Calculated properties

RPBE at r²SCAN's lattice run on 4H-SiC (P63mc), B on Si's site next to Mg on Si's site, 4H polytype, charge -2, C1 symmetry finished: defect bond length d_B-C (shortest) = 1.659 Å
LAK on r²SCAN geometries run on amorphous mixed oxide of indium, gallium and zinc in the atomic proportions 2:3:1, H atom (neighbours In at 1.72 Å (which has 5 O); nearest O at 2.59 and 2.60 Å) at interstitial H (charge -1; as H on metal; nearest metals In at 1.7 Å, In at 3.0 Å, Ga at 3.1 Å, Ga at 3.3 Å and Ga at 3.6 Å) (remark: such values missed their lab check, which had only other elements; a learned potential made the glass; usually not the lowest form at this charge) finished: ²H C_Q = 0.063 MHz, asymmetry parameter η of the electric field gradient tensor = 0.08
ωB97M-V//r²SCAN+rVV10 run on HfF4 surface with (-111) orientation, reaction Hf(OCH3)* + F* + Si(CH3)3(OCH3)(g) → Hf(OCH3)2* + SiF(CH3)3(g) at a top Hf atom (originally bonded to 6 F), in-plane supercell area: 1.78 nm2 (remark: not checked against measurements; a state may be metastable) finished: reaction energy of ligand uptake = -0.30 eV
RPBE//rev-vdW-DF2 run on SiH3Cl adsorbed on Si-terminated PtSi(011) (axes b < a < c) precovered with 17.7 Pt per nm², periodic surface cell of 1.58 square nanometres (remark: the same calculation in rev-vdW-DF2 missed its lab check on clean surfaces; an adsorbed state may be short-lived; it may split as it lands; it binds differently on the clean surface) finished: ΔE_ads relative to the clean surface (positive = weaker adsorption) = 0.02 eV